{"formula": "a-SiC:H (42 at.% H, Si40C44H60)", "case": "reaction Si-CH3 + H2 → Si-H + CH4 of one molecule with one Si-CH3 bond, at a representative 1.88 Å Si–C bond, with the attacked Si coordinated by 4 C, and the leaving C by 3 H and 1 Si at 109°, 112° and 113° to that bond", "xc": "r²SCAN+rVV10", "remark": "the glass is a bond-switching model", "calculated Γ-point band gap of the cell before the molecule is introduced [eV]": 3.16, "calculated band gap Eg of the simulation cell (Γ point, pre-reactive complex) [eV]": 3.14, "calculated E_LUMO − E_HOMO at Γ for the TS cell [eV]": 3.16, "calculated band gap Eg of the simulation cell (Γ point, product) [eV]": 3.16}
{"formula": "AlN in non-crystalline form", "case": "reaction Al-N + H2 → Al-H + H-N of one molecule with one Al-N bond, one representative scissile bond (1.9 Å), attacked Al centre bound to 4 N, leaving-group N bound to 4 Al at 112°, 116° and 121° to the scissile bond", "xc": "PBE0-D3(BJ) on r²SCAN+rVV10 geometries", "remark": "a learned potential made the glass; the attacked bond doesn't fully break", "calculated E_LUMO − E_HOMO at Γ for the TS cell [eV]": 4.61, "calculated band gap Eg of the simulation cell (Γ point, product) [eV]": 4.64}
{"formula": "amorphous hydrogenated silicon carbonitride (a-SiCN:H) containing 39 at.% hydrogen (Si36N22C28H54 model)", "case": "reaction Si-CH3 + H2O → Si-OH + CH4 of one molecule with one Si-CH3 bond, at a typical Si–C linkage of 1.87 Å, target Si bonded to 2 N and 2 C, leaving C to 3 H and 1 Si, with Si–C–X angles of 110°, 111° and 113°", "xc": "PBE0-D3(BJ) on r²SCAN+rVV10 geometries", "remark": "the glass is a bond-switching model", "calculated Γ-point band gap of the cell before the molecule is introduced [eV]": 5.67, "calculated band gap Eg of the simulation cell (Γ point, pre-reactive complex) [eV]": 5.68, "calculated E_LUMO − E_HOMO at Γ for the TS cell [eV]": 5.67, "calculated band gap Eg of the simulation cell (Γ point, product) [eV]": 5.67}
{"formula": "GeO2 in non-crystalline form", "case": "reaction Ge-O + H2O → Ge-OH + H-O of one molecule with one Ge-O bond, attack at Ge 4-fold coordinated by O, leaving O 2-fold coordinated by Ge with a 114° bond angle, one 1.77 Å bond chosen for low TS and product energies", "xc": "PBE0-D3(BJ) on r²SCAN+rVV10 geometries", "remark": "a learned potential made the glass", "calculated Γ-point band gap of the cell before the molecule is introduced [eV]": 5.71, "calculated band gap Eg of the simulation cell (Γ point, pre-reactive complex) [eV]": 5.31, "calculated E_LUMO − E_HOMO at Γ for the TS cell [eV]": 5.60, "calculated band gap Eg of the simulation cell (Γ point, product) [eV]": 5.16}
{"formula": "amorphous Si44N62H26 (a model of SiN:H at 20 at.% H concentration)", "case": "reaction Si-N + NH3 → Si-NH2 + H-N of one molecule with one Si-N bond, one bond chosen as representative, 1.72 Å long, coordination 4 N at the attacked Si and 3 Si at the leaving N, angles to the bond at that N 123° and 147°", "xc": "PBE0-D3(BJ) on r²SCAN+rVV10 geometries", "remark": "the glass is a bond-switching model", "calculated Γ-point band gap of the cell before the molecule is introduced [eV]": 6.19, "calculated band gap Eg of the simulation cell (Γ point, pre-reactive complex) [eV]": 6.20}
{"formula": "Si32P4O74 model of phosphosilicate glass with one phosphorus atom per eight silicon atoms", "case": "reaction Si-O + HCl → Si-Cl + H-O of one molecule with one Si-O bond, single typical site: bond length 1.63 Å, Si under attack with 4 O neighbors, departing O with 2 Si neighbors and a bond angle of 156°", "xc": "PBE0-D3(BJ) on r²SCAN+rVV10 geometries", "remark": "the glass is a bond-switching model; the highest of 3 saddles; a higher saddle may lie on the way", "calculated E_LUMO − E_HOMO at Γ for the TS cell [eV]": 7.07}
{"formula": "methyl-terminated OSG (SiCOH) with Me/Si ≈ 0.67 (Si27C18O45H54 cell)", "case": "reaction Si-O + CH3OH → Si-OCH3 + H-O of one molecule with one Si-O bond, single typical site: bond length 1.62 Å, Si under attack with 4 O neighbors, departing O with 2 Si neighbors and a bond angle of 145°", "xc": "PBE0-D3(BJ) on r²SCAN+rVV10 geometries", "remark": "the glass is a bond-switching model", "calculated Γ-point band gap of the cell before the molecule is introduced [eV]": 7.88, "calculated band gap Eg of the simulation cell (Γ point, pre-reactive complex) [eV]": 7.15, "calculated E_LUMO − E_HOMO at Γ for the TS cell [eV]": 7.63, "calculated band gap Eg of the simulation cell (Γ point, product) [eV]": 7.98}
{"formula": "Al2SiO5 in non-crystalline form", "case": "reaction Si-O + HF → Si-F + H-O of one molecule with one Si-O bond, for cleavage of one typical Si–O bond of length 1.7 Å, Si center bound to 4 O, departing O bound to 2 Si and 1 Al, angles at O of 92° and 139° to the bond", "xc": "PBE0-D3(BJ) on r²SCAN+rVV10 geometries", "remark": "a learned potential made the glass", "calculated Γ-point band gap of the cell before the molecule is introduced [eV]": 6.47, "calculated band gap Eg of the simulation cell (Γ point, pre-reactive complex) [eV]": 6.50, "calculated E_LUMO − E_HOMO at Γ for the TS cell [eV]": 6.52, "calculated band gap Eg of the simulation cell (Γ point, product) [eV]": 6.29}